Simulation summary

Task: estimate the r2SCAN meta-GGA result for YCoSn2 [Cmcm].
Answer: ρ × λ (worst axis) 33.5 ×10⁻¹⁶ Ω m²

Q: What does r2SCAN meta-GGA give for Au8AgGe2 [C2/m]?
A: The Vzz(Ag) is 1.99 ×10²¹ V/m², the η of the EFG at Ag is 0.57, the Vzz(Ge) is -9.21 ×10²¹ V/m², the η of the EFG at Ge is 0.44, the magnitude of the Ge quadrupole coupling constant is 43.7 MHz and the highest zero-field quadrupole resonance frequency of the Ge nuclei is 7.16 MHz.

Q: What does r2SCAN meta-GGA give for Ga2PdSrGe [Cmcm]?
A: The real part of the dielectric function at 633 nm is -0.92 and the ε″(633 nm) is 16.

Q: What does r²SCAN+rVV10 give for PrKTe2 [R-3m]?
A: The Vzz(K) is -0.62 ×10²¹ V/m², the η of the EFG at K is 0.00, the magnitude of the K quadrupole coupling constant is 0.907 MHz, the highest zero-field quadrupole resonance frequency of the K nuclei is 0.454 MHz, the Vzz(Te) is -0.039 ×10²¹ V/m² and the η of the EFG at Te is 0.00.

Q: What does r²SCAN+rVV10 shifted to the HSE06 gap give for LiCs2GeCl5 [Cmc21]?
A: The refractive index at 589 nm for light polarized along a is 1.86, the refractive index nb at 589 nm is 1.82 and the nc(589 nm) is 1.81.

Task: estimate the r2SCAN meta-GGA result for PtTl2S2 [Pbam].
Answer: volume 24.3 Å³ per atom

Task: estimate the r²SCAN shifted to the HSE06 gap result for GaAcSr2O5 [I4/mcm].
Answer: optical absorption edge at 1 μm⁻¹ (direct transitions only) 5.07 eV, calculated optical absorption onset relative to Eg 0.14 eV, optical absorption edge at 10 μm⁻¹ (direct transitions only) 6.37 eV, 589 nm absorption coefficient due to k-conserving transitions 0.00 per μm and maximum theoretical PV efficiency for a 0.5-micrometer-thick absorber (direct absorption only) 0.0 %

Q: What does r²SCAN+rVV10 give for ScTlLiBr5 [C2/c]?
A: The Vzz(Sc) is 1.34 ×10²¹ V/m², the η of the EFG at Sc is 0.60, the magnitude of the Sc quadrupole coupling constant is 7.11 MHz and the highest zero-field quadrupole resonance frequency of the Sc nuclei is 1.47 MHz.

Q: What does r²SCAN+rVV10 give for Nb3SeCl7 [P3m1]?
A: The ΔHf is -1.62 eV per atom.

Task: estimate the r2SCAN meta-GGA result for Ga16Rh7Hf6 [Fm-3m].
Answer: ΔHf -0.65 eV per atom

Task: estimate the r2SCAN meta-GGA result for Ag5Ni2Y4 [P2/m].
Answer: plasma energy 3.52 eV, √⟨v_F²⟩ 3.80 ×10⁵ m/s, electrical resistivity times electron MFP 16.7 ×10⁻¹⁶ Ω m², ωp,min 2.81 eV, highest plasma frequency ωp in any direction 4.06 eV and product of bulk resistivity and mean free path (ρ0λ) along the optimal axis 13.2 ×10⁻¹⁶ Ω m²

Q: What does r2SCAN meta-GGA give for SnCuDy3S7 [P63]?
A: The mean Bader charge on dysprosium atoms is 1.99 e, the mean Bader charge on copper atoms is 0.38 e, the mean Bader charge on tin atoms is 1.62 e and the mean Bader charge on sulfur atoms is -1.14 e.

Q: What does r²SCAN+U shifted to the HSE06 gap give for U3Rb3Ge2O13 [P-62c]?
A: The optical absorption edge at 1 μm⁻¹ (direct transitions only) is 5.16 eV, the calculated optical absorption onset relative to Eg is 1.31 eV, the optical absorption edge at 10 μm⁻¹ (direct transitions only) is 5.28 eV, the 589 nm absorption coefficient due to k-conserving transitions is 0.00 per μm and the maximum theoretical PV efficiency for a 0.5-micrometer-thick absorber (direct absorption only) is 0.0 %.

Q: What does r²SCAN+rVV10 give for C12H12CuN4O4 [C2/c]?
A: The elastic tensor component C44 is 13.4 GPa, the elastic tensor component C55 is 13.6 GPa, the elastic tensor component C66 is 5.8 GPa, the elastic tensor component C15 is -3.8 GPa, the elastic tensor component C25 is -7.1 GPa and the elastic tensor component C35 is 0.9 GPa.

Q: What does r2SCAN meta-GGA give for Pd6Y2Si [Fm-3m]?
A: The absorption cross section per unit volume of a small sphere in water from 400 to 700 nm is 17 μm²/μm³ and the absorption cross section per unit volume of a small sphere in water from 700 to 1350 nm is 7.8 μm²/μm³.

Q: What does r2SCAN meta-GGA give for Hf2Co2Al [Immm]?
A: The ⟨V_Bader⟩(Hf) is 14.6 Å³, the ⟨V_Bader⟩(Co) is 19.6 Å³ and the ⟨V_Bader⟩(Al) is 9.1 Å³.

Task: estimate the HSE06 hybrid DFT result for SnCoHfLi [F-43m].
Answer: calculated minimum direct band gap 2.16 eV, calculated band gap including spin-orbit coupling 1.61 eV and calculated minimum direct band gap with spin-orbit coupling 2.09 eV

Task: estimate the r²SCAN+rVV10 result for PdLa6Se5 [C2/m].
Answer: minimum lanthanum–palladium bond distance d_min 3.00 angstrom and minimum lanthanum–selenium bond distance d_min 3.04 angstrom

Task: estimate the r2SCAN meta-GGA result for Zn2PtSr2 [C2/m].
Answer: elastic tensor component C11 56.1 GPa, elastic tensor component C12 33.5 GPa, elastic tensor component C13 23.7 GPa, elastic tensor component C22 65.4 GPa, elastic tensor component C23 38.5 GPa and elastic tensor component C33 61.4 GPa

Q: What does r2SCAN meta-GGA give for GaFeTi2 [P4/mmm]?
A: The minimum titanium–iron bond distance d_min is 2.60 angstrom and the minimum titanium–gallium bond distance d_min is 2.74 angstrom.

Task: estimate the r²SCAN+rVV10 result for (NH4)2TiP4O13 [P-1].
Answer: m*e (∥ layers) 18 m₀, electron DOS effective mass 19 m₀, Nc at room temperature 2.1e+21 cm^-3, E_CB2 − E_CB1 0.00 eV, mh* 28 m₀ and hole mass mh along the layers 19 m₀

Q: What does r2SCAN meta-GGA give for MgY3La4 [P4/mmm]?
A: The spectral reflectance R(λ) at 450 nm is 60 %, the spectral reflectance R(λ) at 550 nm is 59 %, the spectral reflectance R(λ) at 633 nm is 60 % and the spectral reflectance R(λ) at 650 nm is 60 %.

Task: estimate the r²SCAN+rVV10 result for C10H8O8Zn [C2/c].
Answer: elastic tensor component C44 23.2 GPa, elastic tensor component C55 14.8 GPa, elastic tensor component C66 18.9 GPa, elastic tensor component C15 -2.1 GPa, elastic tensor component C25 6.3 GPa and elastic tensor component C35 -4.1 GPa

Task: estimate the r2SCAN meta-GGA result for Zr5Al2Sn [I4/mcm].
Answer: Zr 4d PDOS at EF (states/eV/Zr atom) 0.98, Al 3p PDOS at EF (states/eV/Al atom) 0.22, Sn 5s PDOS at EF (states/eV/Sn atom) 0.008 and Sn 5p PDOS at EF (states/eV/Sn atom) 0.12

Q: What does r2SCAN meta-GGA give for β-dimolybdenum nitride?
A: The average interband contribution to Im(ε) in the 800–2500 nm range is 42.

Q: What does r2SCAN meta-GGA give for RhY6S4 [Cmcm] (remark: metallic, and in good metals electrons carry most of the heat)?
A: The Pugh's ductility index (B/G) is 1.91, the longitudinal wave velocity is 5.32 km s⁻¹, the vt is 2.96 km s⁻¹, the mean sound speed is 3.29 km s⁻¹, the TD is 346 K and the amorphous limit of the lattice thermal conductivity is 0.78 W/mK.

Task: estimate the r2SCAN meta-GGA result for ZnPdZr [P-62m].
Answer: Zr 4d orbital occupancy per atom 3.2, band center ε_4d − EF of occupied Zr states -2.23 eV, Pd 4d orbital occupancy per atom 9.3, band center ε_4d − EF of occupied Pd states -3.89 eV, Zn 3d orbital occupancy per atom 9.9 and band center ε_3d − EF of occupied Zn states -7.25 eV

Q: What does r2SCAN meta-GGA give for Zn4AuPt3Sr2 [P-4m2]?
A: The imaginary part of the dielectric constant due to interband transitions at 3 eV is 8.9 and the imaginary part of the dielectric constant due to interband transitions at 5 eV is 3.7.

Q: What does r2SCAN meta-GGA give for Al4CuIr3Y2 [P-4m2]?
A: The real part of the dielectric function at 633 nm is -5.9 and the ε″(633 nm) is 16.

Task: estimate the r2SCAN meta-GGA result for AuCuPdMg [F-43m].
Answer: real part of the dielectric function at 633 nm -9.8 and ε″(633 nm) 8.2

Q: What does r2SCAN meta-GGA give for EuAsO3 [P21/m]?
A: The ΔHf is -2.29 eV per atom.

Q: What does r2SCAN meta-GGA give for RhNiCaAs2 [P4/nmm]?
A: The plasma energy is 3.75 eV, the √⟨v_F²⟩ is 3.74 ×10⁵ m/s, the electrical resistivity times electron MFP is 15.0 ×10⁻¹⁶ Ω m², the ωp,min is 2.55 eV, the highest plasma frequency ωp in any direction is 4.22 eV and the product of bulk resistivity and mean free path (ρ0λ) along the optimal axis is 11.9 ×10⁻¹⁶ Ω m².